First-principles data

Task: estimate the DFT-HSE06 result for VPO$_{5}$ in No. 129 (started as P4/n) (remark: doubtful: it relaxed to a cell whose proportions differ from the given one's by over 8%).
Answer: bulk modulus B$_{0}$ 47 GPa

Q: What does PET-MAD-S 1.6 (machine-learned potential) give for SrMoSe3 in Pm-3m?
A: The bulk modulus B$_{0}$ is 67 GPa.

Task: estimate the GFN1-xTB (tight binding) result for Nb8Mn in I4/mmm.
Answer: bulk modulus B$_{0}$ 96 GPa

Task: estimate the DFT-PBEsol result for Sc$_{4}$RuNi$_{2}$Zn in No. 166.
Answer: bulk modulus B$_{0}$ 115 GPa

Q: What does DFT-HSE06 give for NiAl$_{2}$B$_{2}$ in No. 127?
A: The bulk modulus B$_{0}$ is 194 GPa.

Task: estimate the MACE-MPA-0 (machine-learned potential) result for CsRbNa$_{4}$As$_{2}$ in No. 25.
Answer: bulk modulus B$_{0}$ 15 GPa

Task: estimate the MACE-MPA-0 (machine-learned potential) result for Ag2SiSe3 in P21/c.
Answer: bulk modulus B$_{0}$ 30 GPa

Q: What does PET-OMat-S (machine-learned potential) give for Ti$_{2}$NbMn$_{3}$ in No. 123?
A: The bulk modulus B$_{0}$ is 171 GPa.

Task: estimate the MACE-MPA-0 (machine-learned potential) result for TiTa$_{4}$ in No. 69.
Answer: bulk modulus B$_{0}$ 165 GPa

Q: What does DFT-r2SCAN give for Ti$_{3}$Co$_{4}$Ag in No. 166?
A: The bulk modulus B$_{0}$ is 192 GPa.

Q: What does PET-MAD-S 1.6 (machine-learned potential) give for Be$_{2}$Ge$_{2}$P$_{3}$As in No. 5?
A: The bulk modulus B$_{0}$ is 79 GPa.

Q: What does EAM (force field) give for FePtPdNi in No. 119?
A: The bulk modulus B$_{0}$ is 196 GPa.

Q: What does DFT-PBEsol give for BeHgZn₃Te₅ in Imm2?
A: The bulk modulus B$_{0}$ is 50 GPa.

Q: What does MACE-MPA-0 (machine-learned potential) give for YFeO$_{3}$ in No. 74?
A: The bulk modulus B$_{0}$ is 159 GPa.

Q: What does CHGNet 0.3.0 (machine-learned potential) give for Ba$_{2}$CoZnO$_{2}$S$_{2}$ in No. 156?
A: The bulk modulus B$_{0}$ is 49 GPa.

Task: estimate the DFT-r2SCAN result for RbSbF$_{4}$ in No. 5 (on the lattice of CsSbF4).
Answer: bulk modulus B$_{0}$ 5 GPa

Q: What does DFT-r2SCAN give for TaCu$_{3}$Al in No. 63?
A: The bulk modulus B$_{0}$ is 174 GPa.

Task: estimate the DFT-PBEsol result for MgTaRu2 in P4/mmm.
Answer: bulk modulus B$_{0}$ 185 GPa

Q: What does MACE-MPA-0 (machine-learned potential) give for Pt$_{8}$Cu in No. 139?
A: The bulk modulus B$_{0}$ is 242 GPa.

Q: What does PET-OMat-S (machine-learned potential) give for Pu$_{3}$Ge in No. 99 (remark: doubtful)?
A: The bulk modulus B$_{0}$ is 37 GPa.

Task: estimate the DFT-r2SCAN result for Sr$_{3}$As$_{2}$ in No. 167.
Answer: bulk modulus B$_{0}$ 34 GPa

Task: estimate the MACE-MPA-0 (machine-learned potential) result for Ta$_{4}$Mo$_{3}$ in No. 12.
Answer: bulk modulus B$_{0}$ 268 GPa

Q: What does DFT-PBEsol give for Cs$_{4}$Pd$_{2}$Te$_{3}$Se in No. 36 (Cm order with 50% unlike pairs)?
A: The bulk modulus B$_{0}$ is 24 GPa.

Q: What does BEEF-vdW give for BaVI4 in P2/m?
A: The bulk modulus B$_{0}$ is 10 GPa.

Q: What does BLYP+D3 give for GeGaPSe in No. 156?
A: The bulk modulus B$_{0}$ is 36 GPa.

Q: What does PET-OMat-S (machine-learned potential) give for Fe$_{5}$Pt$_{6}$Mn in No. 65?
A: The bulk modulus B$_{0}$ is 173 GPa.

Q: What does SevenNet-0 (machine-learned potential) give for Ag2CoGeSe4 in Pmn21 (remark: not the ground state)?
A: The bulk modulus B$_{0}$ is 40 GPa.

Task: estimate the PET-OMAD-S (machine-learned potential) result for BaPt$_{3}$Cu$_{2}$ in No. 191.
Answer: bulk modulus B$_{0}$ 133 GPa

Q: What does DFT-r2SCAN give for NaErTe$_{2}$ in No. 166?
A: The bulk modulus B$_{0}$ is 32 GPa.

Q: What does DFT-r2SCAN give for Ga₂PtNiN in P4/mmm (P = 10 GPa)?
A: The bulk modulus B$_{0}$ is 216 GPa.

Task: estimate the DFT-PBEsol result for W$_{2}$RuPd$_{2}$Si$_{4}$ in No. 156 (on the lattice of W2RuNi2Si4).
Answer: bulk modulus B$_{0}$ 292 GPa

Task: estimate the MEAM (force field) result for Co$_{8}$Pt in No. 139.
Answer: bulk modulus B$_{0}$ 202 GPa